Simulation summary

Ag16BiGa7Al8Se32 (I-4) by HSEsol => calculated electronic band gap E_g with SOC included 1.36 eV, theoretical density 5.48 g/cm^3, decomposition energy (negative if stable) 15 meV atom⁻¹
Zn15Ti16SnO48 (R3) by r2SCANh => calculated electronic band gap E_g with SOC included 1.02 eV, theoretical density 5.31 g/cm^3, decomposition energy (negative if stable) 59 meV atom⁻¹
Ag8Ge4OSe4S7 (P1) by r2SCANh => calculated electronic band gap E_g with SOC included 1.48 eV, theoretical density 5.21 g/cm^3, decomposition energy (negative if stable) 60 meV atom⁻¹
Cu2Mg28AlSbO32 (Cmmm) by r2SCANh => calculated electronic band gap E_g with SOC included 2.35 eV, theoretical density 4.01 g/cm^3, decomposition energy (negative if stable) 110 meV atom⁻¹
Sr4Zr3TiO12 (P-1) by HSE06 hybrid DFT => calculated electronic band gap E_g with SOC included 4.24 eV
Pb8ScIn15O40 (Cm) by HSE06 hybrid DFT => calculated electronic band gap E_g with SOC included 1.71 eV
Bi7In8GaO24 (P1) by r2SCANh => calculated electronic band gap E_g with SOC included 3.48 eV, theoretical density 8.51 g/cm^3, decomposition energy (negative if stable) 70 meV atom⁻¹
Cu16ScAl15Se24S8 (P1) by B3LYP => calculated electronic band gap E_g with SOC included 2.67 eV, theoretical density 4.24 g/cm^3, decomposition energy (negative if stable) 11 meV atom⁻¹
Ga17SbO18(AsO4)6 (P1) by r2SCANh => calculated electronic band gap E_g with SOC included 2.51 eV, theoretical density 5.25 g/cm^3, decomposition energy (negative if stable) 48 meV atom⁻¹
Ba15PbZr4Ti12O48 (R3m) by HSE06 hybrid DFT => calculated electronic band gap E_g with SOC included 4.27 eV, theoretical density 6.17 g/cm^3, decomposition energy (negative if stable) 4 meV atom⁻¹
CaPb15Zr16O48 (Imm2) by HSE06 hybrid DFT => calculated electronic band gap E_g with SOC included 3.74 eV, theoretical density 7.74 g/cm^3, decomposition energy (negative if stable) 50 meV atom⁻¹
CaMg8Hg15Cd8S32 (I-4) by HSEsol => calculated electronic band gap E_g with SOC included 1.74 eV, theoretical density 5.51 g/cm^3, decomposition energy (negative if stable) 31 meV atom⁻¹
Sr5ZnNb36O96 (C2) by HSE06 hybrid DFT => calculated electronic band gap E_g with SOC included 3.39 eV
K16Si8PoSe7S16 (Cm) by HSE06 hybrid DFT => calculated electronic band gap E_g with SOC included 2.72 eV
Ag40BiSb7S32 (Cm) by r2SCANh => calculated electronic band gap E_g with SOC included 1.54 eV, theoretical density 6.23 g/cm^3, decomposition energy (negative if stable) 6 meV atom⁻¹
In17AlMo3O36 (P1) by HSE06 hybrid DFT => calculated electronic band gap E_g with SOC included 3.72 eV, theoretical density 6.83 g/cm^3, decomposition energy (negative if stable) 53 meV atom⁻¹